## KCl(100)/BeO(10-10) interface
r2SCAN+rVV10 with HSE06 band edges results
valence band offset of the film with respect to the substrate: 0.153 eV
conduction band offset of the film with respect to the substrate: -2.85 eV

## cubic C(111)/Rb2CaH4(001) interface
r2SCAN+rVV10 with HSE06 band edges results
valence band offset of the film with respect to the substrate: 1.10 eV
conduction band offset of the film with respect to the substrate: 1.98 eV

## P42/mnm MgF2(100) on R-3m NiCl2(0001)
r2SCAN+rVV10 with HSE06 band edges results
valence band offset of the film with respect to the substrate: -3.39 eV
conduction band offset of the film with respect to the substrate: 2.01 eV

## hexagonal MoS2(0001)/AlGaN2(100) [wurtzite (11-20)] interface
r2SCAN+rVV10 with HSE06 band edges results
valence band offset of the film with respect to the substrate: 1.19 eV
conduction band offset of the film with respect to the substrate: -1.75 eV

## MgF2(110)/RbNdO2(0001) interface, fit 2
r2SCAN+rVV10 with HSE06 band edges results
remark: 4f levels left out
valence band offset of the film with respect to the substrate: -8.62 eV
conduction band offset of the film with respect to the substrate: -3.77 eV

## CdF2(111)/Si2N2O(010) interface
r2SCAN+rVV10 with HSE06 band edges results
valence band offset of the film with respect to the substrate: -3.22 eV
conduction band offset of the film with respect to the substrate: -4.64 eV

## P4/mmm K2PdCl4(001) on R-3c Al2O3(01-12)
r2SCAN+rVV10 with HSE06 band edges results
valence band offset of the film with respect to the substrate: 0.284 eV
conduction band offset of the film with respect to the substrate: -4.86 eV

## Ca2Ge(001)/SiO2(001) [P4_12_12] interface
r2SCAN+rVV10 with HSE06 band edges results
valence band offset of the film with respect to the substrate: 5.46 eV
conduction band offset of the film with respect to the substrate: -1.40 eV

## P-4m2 InGaAs2(112) [zincblende (110)] on P42/mnm MnF2(100)
r2SCAN+rVV10 with HSE06 band edges results
valence band offset of the film with respect to the substrate: 2.17 eV
conduction band offset of the film with respect to the substrate: -2.09 eV

## P3221 SiO2(10-10) on P42/mnm ZnF2(101)
r2SCAN+rVV10 with HSE06 band edges results
valence band offset of the film with respect to the substrate: 0.537 eV
conduction band offset of the film with respect to the substrate: 2.25 eV

## NaBr(100)/LaSeF(10-10) interface
r2SCAN+rVV10 with HSE06 band edges results
valence band offset of the film with respect to the substrate: -1.26 eV
conduction band offset of the film with respect to the substrate: 1.63 eV

## InPS4(100)/MgF2(100) interface, fit 2
r2SCAN+rVV10 with HSE06 band edges results
valence band offset of the film with respect to the substrate: 3.69 eV
conduction band offset of the film with respect to the substrate: -2.47 eV

## AlF3(0001)/PtF4(100) interface
r2SCAN+rVV10 with HSE06 band edges results
valence band offset of the film with respect to the substrate: -2.34 eV
conduction band offset of the film with respect to the substrate: 5.10 eV

## GaF3(01-12)/Bi2Se3(0001) interface
r2SCAN+rVV10 with HSE06 band edges results
valence band offset of the film with respect to the substrate: -7.11 eV
conduction band offset of the film with respect to the substrate: 0.435 eV

## ZnGa2O4(110)/Bi2Al4O9(100) interface
r2SCAN+rVV10 with HSE06 band edges results
valence band offset of the film with respect to the substrate: -1.68 eV
conduction band offset of the film with respect to the substrate: -1.12 eV

## P4/nmm LiOH(001) on P21/c TaON(100)
r2SCAN+rVV10 with HSE06 band edges results
valence band offset of the film with respect to the substrate: 1.42 eV
conduction band offset of the film with respect to the substrate: 4.53 eV

## AlInP2(100) [zincblende (110)]/InP(110) interface
r2SCAN+rVV10 with HSE06 band edges results
valence band offset of the film with respect to the substrate: -0.310 eV
conduction band offset of the film with respect to the substrate: 0.495 eV

## cubic CdSe(110)/LuPO4(100) interface
r2SCAN+rVV10 with HSE06 band edges results
valence band offset of the film with respect to the substrate: 2.81 eV
conduction band offset of the film with respect to the substrate: -4.09 eV

## CaF2(110)/Ca2Nb2O7(110) interface
r2SCAN+rVV10 with HSE06 band edges results
valence band offset of the film with respect to the substrate: -3.59 eV
conduction band offset of the film with respect to the substrate: 2.98 eV

## SiO2(001) [P4_12_12]/cubic C(100) interface
r2SCAN+rVV10 with HSE06 band edges results
valence band offset of the film with respect to the substrate: -2.91 eV
conduction band offset of the film with respect to the substrate: -0.662 eV

## BaSe(100)/SrSi6N8(100) interface
r2SCAN+rVV10 with HSE06 band edges results
valence band offset of the film with respect to the substrate: 0.737 eV
conduction band offset of the film with respect to the substrate: -1.04 eV

## SiO2(100) [I-42d]/Ba3SiO5(112) interface
r2SCAN+rVV10 with HSE06 band edges results
valence band offset of the film with respect to the substrate: -5.28 eV
conduction band offset of the film with respect to the substrate: -2.39 eV

## cubic LaAlO3(100)/CaGeN2(001) interface
r2SCAN+rVV10 with HSE06 band edges results
valence band offset of the film with respect to the substrate: -1.28 eV
conduction band offset of the film with respect to the substrate: -0.420 eV

## MgF2(101)/BeO(10-10) interface, fit 2
r2SCAN+rVV10 with HSE06 band edges results
valence band offset of the film with respect to the substrate: -2.36 eV
conduction band offset of the film with respect to the substrate: -2.32 eV